Simulation summary

| formula | space group | system | method | remark | result |
|---|---|---|---|---|---|
| sphalerite zinc selenide | - | interstitial phosphorus (P_i) | DD-RSH-CAM | a lower state may be missing; a charge may not be stable; this method missed its lab check | (1+/0) level relative to the valence band maximum 1.73 eV; (1+/0) level's depth below the conduction band minimum 1.36 eV; (0/1−) level relative to the valence band maximum 1.82 eV; (0/1−) level's depth below the conduction band minimum 1.27 eV |
| α-quartz silica | P3_221, No. 154 | lead incorporated on the silicon sublattice (PbSi) | r²SCAN with HSE06 band edges + a polaron self-interaction correction | spin-orbit coupling matters here, and is left out; the host's gap may be too narrow | (1+/0) level relative to the valence band maximum 1.21 eV; (1+/0) level's depth below the conduction band minimum 6.58 eV |
| 2H-tungsten diselenide | - | nickel incorporated on the tungsten sublattice (NiW) | r²SCAN+rVV10 with HSE06 band edges | less sure for a partly filled d or f shell; this method missed its lab check | (1+/0) level relative to the valence band maximum 0.17 eV; (1+/0) level's depth below the conduction band minimum 1.33 eV; (0/1−) level relative to the valence band maximum 0.71 eV; (0/1−) level's depth below the conduction band minimum 0.80 eV |
| HfSiO4 | I41/amd | vacancy of O, net spin 0 μB at charge +2 and 1 μB at charge +1 | HISS | one charge is never the lowest (negative U); this method missed its lab check | (2+/1+) level relative to the valence band maximum 4.34 eV; (2+/1+) level's depth below the conduction band minimum 3.87 eV |